DFT results

1. orthorhombic MgBeH4 (space group No. 62): DFT (r2SCAN) mass of H2 liberated in step 1 per unit mass of starting material 5.40 %
2. tetragonal MgNiH2 (space group No. 123): DFT (r2SCAN) mass of H2 liberated in step 1 per unit mass of starting material 0.79 %